Computed values

When the (001) face of Ru-Pt compound RuPt (P4/mmm) is calculated with the study of adsorption in the RPA (on RPBE's orbitals and structures), the E_top − E_other for CO (RPA, most favorable other site) is 0.11 eV and the ΔE_RPA (top − best non-top site) for H adsorption is 0.25 eV.
We ran the study of adsorption in the RPA (on RPBE's orbitals and structures) on the (110) face of Pd₃PtSb₄ (palladium platinum antimonide) (P2/m) (sites: 2) and found that its E_top − E_other for CO (RPA, most favorable other site) is -0.01 eV.
When the (101) surface of HfTi3Ir4 (I4/mmm) (sites: 2) is calculated with the study of adsorption in the RPA (on RPBE's orbitals and structures), the E_top − E_other for CO (RPA, most favorable other site) is 0.08 eV.
We ran the study of adsorption in the RPA (on RPBE's orbitals and structures) on the (311) face of Ti-Ir-Pt-Zn compound Ti₂Ir₂PtZn (Cmmm) and found that its E_top − E_other for CO (RPA, most favorable other site) is -0.23 eV.